{"compound": "HfGe2 on top of InP(110)", "method": "r2SCAN with HSE06 band edges", "remark": "this method failed a lab check: a barrier's change between two contacts on one III–V crystal; this method failed a lab check: a barrier's change between two nitrides or other such compounds on Si or Ge", "n-SBH [eV]": 0.11, "p-SBH [eV]": 1.22}
{"compound": "VIr3 on Ge(001)", "method": "r2SCAN with HSE06 band edges", "remark": "this method failed its lab check", "n-SBH [eV]": 0.62, "p-SBH [eV]": 0.03}
{"compound": "amorphous Al0.5La0.5O1.29N0.14 on 4H-SiC", "method": "r2SCAN with hybrid band edges", "remark": "a learned potential made the glass; this method failed a lab check: barrier for electrons", "ΔE_c (Al0.5La0.5O1.29N0.14 relative to 4H-SiC) [eV]": 0.627}
{"compound": "hexagonal MoN(10-10) deposited on cubic ZrOS(100)", "method": "r2SCAN+rVV10 with HSE06 band edges", "remark": "this method failed a lab check: a barrier's change between two metals on one substrate", "n-SBH [eV]": 0.96, "p-SBH [eV]": 2.52}
{"compound": "RuAl on AlN(000-1)", "method": "r2SCAN with HSE06 band edges", "remark": "this method failed its lab check", "n-SBH [eV]": 2.76, "p-SBH [eV]": 2.85}
{"compound": "NiP on top of ZnO(000-1)", "method": "r2SCAN with HSE06 band edges", "remark": "this method failed its lab check", "n-SBH [eV]": -0.05, "p-SBH [eV]": 2.55}
{"compound": "Fm-3m ZrN(100) on P-4m2 Ga2AsP(100) [zincblende (110)]", "method": "r2SCAN+rVV10 with HSE06 band edges", "remark": "this method failed a lab check: a barrier's change between two metals on one substrate", "n-SBH [eV]": 1.19, "p-SBH [eV]": 0.57}
{"compound": "cubic NdHg(100) deposited on orthorhombic CsCuO(110)", "method": "r2SCAN+rVV10 with HSE06 band edges", "remark": "this method failed a lab check: a barrier's change between two metals on one substrate; 4f levels left out", "n-SBH [eV]": 0.29, "p-SBH [eV]": 1.90}
{"compound": "amorphous Sc0.5Ti0.5O1.27N0.32/single-layer WS2 interface", "method": "r2SCAN with hybrid band edges", "remark": "a learned potential made the glass; this method failed its lab check", "ΔE_c (Sc0.5Ti0.5O1.27N0.32 relative to WS2) [eV]": 0.72, "ΔE_v (barrier for holes) [eV]": 1.196}
{"compound": "cubic TaIr3(110) deposited on cubic KMgH3(110)", "method": "r2SCAN+rVV10 with HSE06 band edges", "remark": "this method failed a lab check: a barrier's change between two metals on one substrate", "n-SBH [eV]": 2.04, "p-SBH [eV]": 1.58}
{"compound": "amorphous Ca0.7Si0.3O1.3 on 4H-SiC", "method": "r2SCAN with hybrid band edges", "remark": "a learned potential made the glass; this method failed a lab check: barrier for electrons", "ΔE_c (Ca0.7Si0.3O1.3 relative to 4H-SiC) [eV]": 0.688}
{"compound": "Cu on top of AlGaAs2(110)", "method": "r2SCAN with HSE06 band edges", "remark": "this method failed a lab check: a barrier's change between two contacts on one III–V crystal; this method failed a lab check: a barrier's change between two nitrides or other such compounds on Si or Ge", "n-SBH [eV]": 0.85, "p-SBH [eV]": 0.89}